{"formula": "Cu5Pt4", "sg": "I4/mmm", "case": "(100) face, 15.8 Å film", "xc": "HISS", "computed band-gap energy [eV]": 0.00}
{"formula": "Sc10Ge3Te3", "sg": "P-62m", "case": "bismuth at the scandium position (Bi_Sc) (next to 3 Ge, 10 Sc and 2 Te), 1 in 20", "xc": "GGA-PBEsol", "substitution energy [eV]": 1.75}
{"formula": "In5CoYb", "sg": "P4/mmm", "case": "neutral indium vacancy (V_In) (11-fold site), 28-atom cell, from the pure elements", "xc": "TM", "remark": "doubtful: it includes the strain energy of another functional's geometry", "defect formation energy [eV]": 1.81}
{"formula": "AlGaPtSc", "case": "thin (110)-oriented layer, about 12 Å thick (on the ordered crystal's own axes), with Lu for the outermost Sc", "xc": "GGA-PBEsol", "computed band-gap energy [eV]": 0.00}